r2SCAN+rVV10 gives triclinic CsZrBrCl<sub>6</sub> (space group P-1) a density of 3.20 g/cm³ and a cohesive energy of 3.56 eV/atom. phonons alone in r2SCAN, at 300 K gives tetragonal LaPd<sub>2</sub>P<sub>2</sub> (space group I4/mmm) a mean free path of electrons at 300 K in r2SCAN of 6.6 nm. PBEsol, harmonic gives inverse perovskite Sc<sub>3</sub>InN a lowest optical phonon at Γ (negative if imaginary) by PBEsol of 153 cm⁻¹, a highest phonon at Γ without the LO shift by PBEsol of 488 cm⁻¹, a lowest phonon among the waves that double the cell (negative if imaginary) by PBEsol of 111 cm⁻¹, a most imaginary phonon (negative, or 0 if there is none) by PBEsol of 0 cm⁻¹, a top of the phonon spectrum by PBEsol of 494 cm⁻¹ and a mean phonon frequency by PBEsol of 250 cm⁻¹. r2SCAN+D4 predicts that AlTeBr3Cl4 (space group P-3) has a quadrupole resonance frequency of ⁷⁹Br of 237.9 MHz.